Calculated properties

| compound | symmetry | case | theory | remark | result | lab value |
|---|---|---|---|---|---|---|
| Mo-Ni compound Mo7Ni | Im-3m, #229 | - | HSE06 | - | DOS near EF (about ±0.4 eV) 0.559 states/eV per atom | - |
| Au-Ag-Zn compound Au5Ag4Zn | P4/mmm, #123 | (101) surface, film thickness 11.4 Å | r²SCAN | - | computed band gap Eg 0.00 eV | - |
| Co-Cu-Al compound Co5Cu3Al2 | Pm, #6 | - | vdW-DF | doubtful: it includes the strain energy of another functional's geometry | Cu4Al–Co4Al mixing energy (R-3m endmembers as reference) 83.91 meV atom⁻¹ | - |
| La2Au3Al4Ge (lanthanum gold aluminum germanide) | P-4m2, #115 | neutral Ge self-interstitial (Ge_i), 30-atom supercell, elemental reference states | HSE06 | doubtful: it includes the strain energy of another functional's geometry | energy of formation 2.29 eV | - |
| alpha-PbO2-type SnO2 | - | Sn-site Cu (Cu_Sn), on 1 of 16 sublattice sites | HLE16 | - | net spin magnetic moment per cell 3 μ_B; largest local magnetic moment (spin contribution) 0.735 μ_B | - |
| CaAlSiH | P3m1, #156 | - | PBEsol | - | V/N 16.7 Å³/atom | - |
| Hf-Zn-In compound Hf2ZnIn | P4/mmm, #123 | (110) surface, film thickness 4.3 Å | HISS | - | computed band gap Eg 0.00 eV | - |
| Hf-In compound Hf3In5 | Cmmm, #65 | - | r2SCAN+SOC | doubtful: it includes the strain energy of another functional's geometry | E_form -0.20 eV per atom | - |
| In5Al2P7 (indium aluminum phosphide) | P1, #1 | In-site Ge (Ge_In) (site 2 of 5), on 1 of 10 sublattice sites | r2SCAN+D3(BJ)-ATM | - | substitution energy E_sub 1.60 eV | - |
| Pu-Rh compound PuRh2 | Fd-3m, #227 | - | PBEsol | - | lattice parameter along the a axis 7.411 angstrom | a = 7.488 Å (MgCu2 type) |
| Zr2TaMoC4 (zirconium tantalum molybdenum carbide) | P1, #1 | neutral Mo-on-Zr antisite defect (Mo_Zr) (site 1 of 2), 32 atoms per supercell | r²SCAN | - | average outward displacement of the defect's nearest neighbors -0.045 angstrom; maximum displacement of a host atom from its unrelaxed position 0.196 angstrom | - |
| ordered Ga0.5Al0.5As0.5Sb0.5 | Pmm2, #25 | - | r2SCAN+D3(BJ)-ATM | - | computed Eg^dir 0.921 eV | - |
| V2Mo2Al3 | R-3m | - | SCAN+rVV10 | - | DOS near EF (about ±0.2 eV) 0.765 states/eV per atom | - |
| Hf3Zr2CN4 | I4mm, #107 | C-site P (P_C), on 1 of 5 sublattice sites | r2SCAN+SOC | doubtful: it includes the strain energy of another functional's geometry | substitution energy E_sub 1.81 eV | - |
| stibnite Sb2S3 | Pnma, #62 | S-site Se (Se_S) (2-fold site), on 1 of 24 sublattice sites | r2SCAN+rVV10 | doubtful: it includes the strain energy of another functional's geometry | substitution energy E_sub 0.19 eV | - |
| Ga3AlTeSe3 | P3m1 | Br substituting for Te (next to 3 Al), 1 in 6 | mBEEF | doubtful: it includes the strain energy of another functional's geometry | substitution energy E_sub 0.99 eV | - |